First-principles data

Crystal & Symmetry & Case & Method & Remark & Result \\
\hline
(100)-oriented orthorhombic FePtCu surface & Imm2, No. 44 & film 5.4 angstroms in thickness & PBEsol & - & DOS within ~0.2 eV of E$_F$ 0.707 states/eV per atom; largest local magnetic moment (spin contribution) 3.070 μ_B \\
monoclinic Ta$_2$S$_3$ & P2$_1$/m, No. 11 & - & HSE03 & - & calculated bandgap energy 0.00 eV \\
(110)-oriented tetragonal TaW$_2$Mo surface & P4mm, No. 99 & film 9.0 angstroms in thickness & r²SCAN & - & surface energy 3.25 J/m² \\
YCuBi2 & P4/nmm & - & mBEEF & doubtful: it includes the strain energy of another functional's geometry & formation energy from the elements -0.51 eV per atom \\